a-SiO2 slab with 4.1 surface OH per nm², tricarbonyl(trimethylenemethane)ruthenium adsorbed on a full inhibitor layer of tris(dimethylamino)(methyl)silane (bound by SiMe(NMe2)3 + H* → SiC5H15N2* + C2H7N; 1.4 per nm²), less one molecule per cell,, 1.45 nm² cell by ωB97M-V//r2SCAN+rVV10 (remark: not checked against measurements; one patch of a glass that a learned potential made; the slab has a lower form) -> E_ads of the molecule (negative = bound) -0.85 eV